Calculated properties

r2SCAN gives rhombohedral IrCo3Ag in R3m (remark: doubtful) an E_f of 0.2 eV atom⁻¹.

r2SCAN gives orthorhombic Ti2Pt3Ni3 in Pmmm (+1% uniaxial strain parallel to [010]) an E_strained − E_unstrained of 0.917 meV atom⁻¹ and a stress along the uniaxial loading direction (positive for tension) of 2.451 GPa.

PBEsol predicts that BeCu2PbS4 in I-42m has an E_f of -0.4 eV atom⁻¹.

optB86b-vdW gives orthorhombic Co5SnAs2 in Immm a net magnetic moment μ of 0.2 Bohr magnetons per atom.